Computed values

[PET-MAD-S 1.6 (machine-learned potential)] ZnSe₂ (P3̄m1, No. 164) (remark: doubtful: it includes the strain energy of another functional's geometry): formation energy = -0.1 eV/atom
[PBEsol] Sn₃S₂Se (Immm, No. 71): lattice constant a = 4.105 Å, lattice constant b = 5.814 Å, lattice constant c = 12.30 Å, density = 5.646 g/cm³, mean distance to the nearest neighbour = 2.873 Å, shortest distance from S to its first shell of neighbours = 2.862 Å
[PET-OMat-S (machine-learned potential)] Lu₆GaAlC₂ (P4/mmm, No. 123): lowest optical phonon at the zone centre (negative if imaginary) = 58.39 cm⁻¹
[MACE-MPA-0+D3(BJ) (machine-learned potential)] ScSb₃Se₄Te₂ (R3m, No. 160): volume = 27 Å³/atom
[BLYP] Mg₂Cu₃O₅ (Imm2, No. 44): theoretical band gap = 0.0 eV
[r²SCAN] Pb₂SnCrS₆ (Amm2, No. 38) (remark: doubtful: it includes the strain energy of another functional's geometry): formation energy = -0.4 eV/atom
[PBEsol] InB₂AlP₄ (Amm2, No. 38), uniaxial [001] strain of +1%: lattice constant a = 3.503 Å, lattice constant b = 7.008 Å, lattice constant c = 21.70 Å, density = 3.582 g/cm³, mean distance to the nearest neighbour = 2.134 Å, shortest distance from B to its first shell of neighbours = 2.025 Å
[AM05] C (Fd-3m) (remark: without LO-TO splitting): highest zone-center phonon = 1312 cm-1 [experimental value: highest zone-centre phonon = 1332 cm⁻¹ (diamond, single crystal, Raman)]
[r²SCAN] K₃MoF₆ (Fm3̄m, No. 225), at 15 GPa: largest spin moment on one atom = 2.530 μB
[PBE] ScGa₂Al₃N₆ (Cm, No. 8): volume = 12 Å³/atom
[HSE06@PBE] B1 SrO, uniaxial [001] strain of +1%: theoretical band gap = 5.0 eV [experimental value: unstrained SrO (Fm-3m): band gap = 6.0 eV]
[BLYP] Zn₂InAl₃O₈ (R3̄m, No. 166): electron effective mass = 0.32 m_e
[PET-OMat-S (machine-learned potential)] Au₃Sn (Pm3̄m, No. 221): lowest optical phonon at the zone centre (negative if imaginary) = 31.68 cm⁻¹
[PW91] Ru₂FeNi (C2/m, No. 12): magnetic moment = 0.6 μB/atom
[PBEsol] ScTe (Fm3̄m, No. 225): formation energy = -1.2 eV/atom
[r²SCAN] Rb₂WCl₆ (Fm3̄m, No. 225): lowest optical phonon at the zone centre (negative if imaginary) = 53.23 cm⁻¹